| compound | symmetry | system | theory | remark | result |
|---|---|---|---|---|---|
| Fe6PtPdIr2 | P4mm | - | MACE-MPA-0 (machine-learned potential) | not the ground state | lowest optical phonon at the zone centre (negative if imaginary) 49.30 cm⁻¹ |
| HfZrS3Te | P3m1 | - | DFT-r2SCAN | doubtful: it includes the strain energy of another functional's geometry | formation energy -1.59 eV/atom |
| Hf15Co | Cmmm | - | HSEsol | - | density of states within about 0.4 eV of the Fermi level 1.047 states/eV per atom |
| A15 V3Pt | - | +2% (001) biaxial strain, out-of-plane dimension fixed | MS-PBEl | - | density of states within about 0.2 eV of the Fermi level 1.389 states/eV per atom |
| Ga8AsP3Sb4 | C2 | - | PET-OMAD-S (machine-learned potential) | - | formation energy -0.23 eV/atom |
| LiSr2AgP2 | Pmma | - | DFT-r2SCAN | - | density 4.276 g/cm³; mean distance to the nearest neighbour 2.749 Å |
| ZrVS3Se | Pm | +0.75% uniaxial strain along [010] | DFT-HSE06 | - | magnetic moment 0.17 μB/atom |
| Ir2Cu2Al3 | I4mm | - | PET-OMat-S (machine-learned potential) | without LO-TO splitting | highest zone-center phonon 360 cm-1 |